ZnSnS2 (Pm, #6), under uniaxial strain of -1% in the [100] direction | DFT (LDA) | calculated band gap: 0.00 eV